Si3Ge (P-4m2) with Pb on 1.04% of the Si sites (3.8×10²⁰ cm⁻³), ordered alloy, periodic array of neutral dopants, site beside 2 Si and 2 Ge, at the undoped r2SCAN lattice, site symmetry mm2, no spin-orbit coupling by HSE06 on r2SCAN geometries (remark: this method missed its lab check; another form is close in energy, and other methods may prefer it) => calculated doping-induced band gap change between the host-like band edges -0.038 eV
Si3Ge:Bi (P-4m2, [Bi] = 3.8×10²⁰ cm⁻³, 1.04% of Si sites), long-range-ordered alloy, q = 0 dopant with periodic images, nearest neighbors 2 Si and 2 Ge, r2SCAN lattice of the undoped host, site point group mm2, no SOC by TASK on r2SCAN geometries (remark: the same calculation in HSE06 missed its lab check; another form is close in energy, and other methods may prefer it) => calculated doping-induced band gap change between the host-like band edges -0.023 eV
InGaZnO4 (R3m) doped with silicon to 4.9×10²⁰ atoms/cm³ (4% of the gallium sites), non-SOC calculation, crystal with distinct Ga and Zn layers, ordered array of charge-neutral dopants, undoped lattice constants from r2SCAN by LAK on r2SCAN geometries (remark: the same calculation in HSE06 missed its lab check) => calculated doping-induced band gap change between the host-like band edges -0.006 eV
Ge-substituted GaSb (F-43m, Ga-site dopant fraction 6.25%, dopant concentration 1.1×10²¹ cm⁻³), regular array of uncharged dopant atoms, r2SCAN+rVV10-optimized cell of the undoped host, spin-orbit effects omitted by HSE06 on r2SCAN geometries (remark: this method missed its lab check) => calculated doping-induced band gap change between the host-like band edges -0.268 eV
AlAs (F-43m) with O on 1.56% of the As sites (3.4×10²⁰ cm⁻³), periodic array of neutral dopants, at the undoped r2SCAN lattice, site symmetry 3m, no spin-orbit coupling by LAK on r2SCAN geometries (remark: not checked against measurements; other states lie between the host-like edges) => calculated doping-induced band gap change between the host-like band edges 0.038 eV
Br-doped 2H-MoSe2 (P63/mmc) with 2.08% of Se sites substituted (6.7×10²⁰ cm⁻³), bulk layered material, ordered neutral dopants, lattice constants fixed at pristine r2SCAN+rVV10 values, SOC neglected by r2SCAN on r2SCAN+rVV10 geometries (remark: the same calculation in HSE06 missed its lab check) => calculated doping-induced band gap change between the host-like band edges -0.043 eV
Sr-doped ZnO (P63mc, 1.39% of Zn sites substituted, 5.9×10²⁰ cm⁻³), periodic neutral impurities, r2SCAN lattice of the undoped host, spin-orbit coupling neglected by LAK on r2SCAN geometries (remark: the same calculation in HSE06 missed its lab check) => calculated doping-induced band gap change between the host-like band edges 0.040 eV
CdTe:N (F-43m, N_N = 9.0×10²⁰ cm⁻³, 6.25% of Te sites), regular array of uncharged dopant atoms, r2SCAN+rVV10-optimized cell of the undoped host, spin-orbit effects omitted by HSE06 on r2SCAN geometries (remark: this method missed its lab check) => calculated doping-induced band gap change between the host-like band edges -0.355 eV
AlP:Mg (F-43m, N_Mg = 7.6×10²⁰ cm⁻³, 3.12% of Al sites), periodic neutral impurities, r2SCAN lattice of the undoped host, spin-orbit coupling neglected by HSE06 on r2SCAN geometries (remark: this method missed its lab check) => calculated doping-induced band gap change between the host-like band edges -0.057 eV
Hf-doped GaN (P63mc, 1.39% of Ga sites substituted, 6.1×10²⁰ cm⁻³), periodic neutral impurities, r2SCAN lattice of the undoped host, spin-orbit coupling neglected by DFT-r2SCAN (remark: the same calculation in HSE06 missed its lab check) => calculated doping-induced band gap change between the host-like band edges 0.035 eV
InAlP2 (P-4m2) with 1.56% of the P sites occupied by S (3.4×10²⁰ cm⁻³), ordered alloy, periodically repeated neutral dopants, lattice constants fixed at the undoped r2SCAN values, no SOC by DFT-r2SCAN (remark: the same calculation in HSE06 missed its lab check) => calculated doping-induced band gap change between the host-like band edges -0.017 eV
GaSb (F-43m) with Sn on 1.56% of the Ga sites (2.7×10²⁰ cm⁻³), periodic array of neutral dopants, at the undoped r2SCAN+rVV10 lattice, no spin-orbit coupling by TASK on r2SCAN geometries (remark: the same calculation in HSE06 missed its lab check) => calculated doping-induced band gap change between the host-like band edges -0.043 eV